Calculated properties

Within r2SCAN+D3(BJ), InTe (R3m) (-4.5% biaxial strain in the (0001) plane, other dimensions held) is found to have an energy relative to the unstrained cell of 37.55 meV/atom and a mean in-plane stress, positive in tension of -4.076 GPa.

BeZn4SeTe4 (Imm2) (+1.5% (001) biaxial strain) was studied in GGA-PBEsol, where its energy relative to the unstrained cell equals 2.574 meV/atom and its mean in-plane stress, positive in tension equals 1.061 GPa.

wurtz-stannite Ag2CdSiS4 (+2.4% (010) biaxial strain) was studied in r²SCAN, where its energy relative to the unstrained cell equals 5.854 meV/atom and its mean in-plane stress, positive in tension equals 1.794 GPa.

Within r²SCAN, AcZn2PN4 (I-42m) (+2.25% (100) biaxial strain, out-of-plane dimension fixed) is found to have an energy relative to the unstrained cell of 12.82 meV/atom and a mean in-plane stress, positive in tension of 6.878 GPa.

Within rVV10, Sn3GeS2Se6 (P3m1) (+2.4% [1-100] uniaxial strain, lateral dimensions fixed) is found to have an energy relative to the unstrained cell of 4.220 meV/atom and a uniaxial stress, positive in tension of 2.131 GPa.

Within PET-MAD-S 1.6 (machine-learned potential), Fe2GaV (Fm-3m) (-1.5% biaxial strain in the (001) plane) is found to have an energy relative to the unstrained cell of 7.832 meV/atom and a mean in-plane stress, positive in tension of -7.480 GPa.

Within r2SCAN+SOC, CaZrGeO5 (C2/c) (+1.6% (001) biaxial strain, out-of-plane dimension fixed) is found to have an energy relative to the unstrained cell of 5.656 meV/atom and a mean in-plane stress, positive in tension of 4.064 GPa.

Within vdW-DF-C09, ordered Hf0.5Zr0.5O2 (I-4m2) (-1.5% (001) biaxial strain) is found to have an energy relative to the unstrained cell of 5.606 meV/atom and a mean in-plane stress, positive in tension of -4.133 GPa.

Sc4Au3In (R-3m) (+1% biaxial strain in the (10-10) plane) was studied in PET-OMat-S (machine-learned potential), where its energy relative to the unstrained cell equals 1.698 meV/atom and its mean in-plane stress, positive in tension equals 1.314 GPa.

Cu4AlGaS6 (Cm) (+1.2% (001) biaxial strain) was studied in PET-OMAD-S (machine-learned potential), where its energy relative to the unstrained cell equals 2.385 meV/atom and its mean in-plane stress, positive in tension equals 1.744 GPa.

Within GGA-PBEsol, Cs2MgH4 (I4/mmm) (+2.4% biaxial strain in the (100) plane, other dimensions held) is found to have an energy relative to the unstrained cell of 2.504 meV/atom and a mean in-plane stress, positive in tension of 0.827 GPa.

rock-salt MgSe (ε_[111] = -2.25%, uniaxial) was studied in r²SCAN, where its energy relative to the unstrained cell equals 3.872 meV/atom and its uniaxial stress, positive in tension equals -2.667 GPa.

ordered Mg0.125Zn0.875O (P3m1) (+3% (0001) biaxial strain, out-of-plane dimension fixed) was studied in MACE-MPA-0 (machine-learned potential), where its energy relative to the unstrained cell equals 18.89 meV/atom and its mean in-plane stress, positive in tension equals 7.553 GPa.

Within MACE-MPA-0+D3(BJ) (machine-learned potential), MgZnHfTiN4 (P2/m) (+1.2% biaxial strain in the (001) plane) is found to have an energy relative to the unstrained cell of 4.175 meV/atom and a mean in-plane stress, positive in tension of 5.266 GPa.

cubic Hf3N4 (I-43d) (+3% uniaxial strain along [110]) was studied in r²SCAN, where its energy relative to the unstrained cell equals 6.508 meV/atom and its uniaxial stress, positive in tension equals 5.446 GPa.

Within rigid-ion Morse (force field), Sr6ZrO8 (Fm-3m) (ε_[111] = +4.5%, uniaxial) is found to have an energy relative to the unstrained cell of 9.974 meV/atom and a uniaxial stress, positive in tension of 4.111 GPa.

Within PET-MAD-S 1.6+D3(BJ) (machine-learned potential), ordered Hf0.5Ti0.5S2 (P-3m1) (+1.2% (0001) biaxial strain) is found to have an energy relative to the unstrained cell of 3.056 meV/atom and a mean in-plane stress, positive in tension of 1.952 GPa.

Al5P3As2 (R3m) (+2.4% biaxial strain in the (0001) plane, other dimensions held) was studied in r²SCAN, where its energy relative to the unstrained cell equals 15.47 meV/atom and its mean in-plane stress, positive in tension equals 4.593 GPa.

MgZrN2 (I41/amd) (-2% biaxial strain in the (001) plane) was studied in GGA-PBEsol, where its energy relative to the unstrained cell equals 13.54 meV/atom and its mean in-plane stress, positive in tension equals -9.886 GPa.

RuO2 (P4_2/mnm) (+3% (110) biaxial strain, out-of-plane dimension fixed) was studied in GFN1-xTB (tight binding), where its energy relative to the unstrained cell equals 22.82 meV/atom and its mean in-plane stress, positive in tension equals 10.47 GPa.

Within MS1, ordered Cd0.5Zn0.5Te (R3m) (+6.75% shear deformation between [1-100] and [0001]) is found to have an energy relative to the unstrained cell of 6.960 meV/atom and a shear stress of 1.070 GPa.

ordered Hg0.2Zn0.8Te (I-4m2) (+2.4% shear deformation between [100] and [001]) was studied in LDA, where its energy relative to the unstrained cell equals 1.586 meV/atom and its shear stress equals 0.746 GPa.

Within LDA, wurtzite ZnS (P63mc) (+4.5% shear strain between [1-100] and [0001]) is found to have an energy relative to the unstrained cell of 3.601 meV/atom and a shear stress of 1.368 GPa.

Within PET-MAD-S 1.6 (machine-learned potential), BiTeF (P6_3mc) (-1% (0001) biaxial strain) is found to have an energy relative to the unstrained cell of 1.597 meV/atom and a mean in-plane stress, positive in tension of -0.920 GPa.

LiNbO3-type ZnSnO3 (+2.25% [0001] uniaxial strain, lateral dimensions fixed) was studied in PBEsol+D3(BJ), where its energy relative to the unstrained cell equals 4.069 meV/atom and its uniaxial stress, positive in tension equals 5.573 GPa.

Within SevenNet-l3i5 (machine-learned potential), B4PAsSb2 (I-42m) (+3% biaxial strain in the (001) plane, other dimensions held) is found to have an energy relative to the unstrained cell of 24.63 meV/atom and a mean in-plane stress, positive in tension of 8.087 GPa.

Within PET-MAD-S 1.6+D3(BJ) (machine-learned potential), epsilon-InSe (P-6m2) (ε_[0001] = -3%, uniaxial) is found to have an energy relative to the unstrained cell of 3.160 meV/atom and a uniaxial stress, positive in tension of -1.201 GPa.

Within rigid-ion Morse (force field), rock-salt SrO (-0.8% (001) biaxial strain) is found to have an energy relative to the unstrained cell of 1.345 meV/atom and a mean in-plane stress, positive in tension of -1.617 GPa.

Within rigid-ion Morse (force field), MgZnO2 (R3m) (+1.2% biaxial strain in the (10-10) plane) is found to have an energy relative to the unstrained cell of 1.708 meV/atom and a mean in-plane stress, positive in tension of 1.922 GPa.

Within r2SCAN+rVV10, 2H-WSe2 (P6_3/mmc) (-3% [0001] uniaxial strain, lateral dimensions fixed) is found to have an energy relative to the unstrained cell of 3.618 meV/atom and a uniaxial stress, positive in tension of -1.932 GPa.

Within PET-MAD-S 1.6 (machine-learned potential), ordered Ba0.25Ca0.75S (Cmmm) (+1.5% shear deformation between [001] and [100]) is found to have an energy relative to the unstrained cell of 0.896 meV/atom and a shear stress of 0.730 GPa.

Within PET-MAD-S 1.6+D3(BJ) (machine-learned potential), β-PbO2 (P4_2/mnm) (+0.5% (110) biaxial strain) is found to have an energy relative to the unstrained cell of 0.821 meV/atom and a mean in-plane stress, positive in tension of 1.851 GPa.